Simulation summary

We ran OFR2 on V2Ni2PtPd [No. 25] (-1.5% biaxial strain in the (100) plane) and found that its density of states within about 0.2 eV of the Fermi energy is 0.831 states/eV per atom, its strain energy per atom is 7.379 meV/atom and its mean in-plane stress (negative in compression) is -6.082 GPa.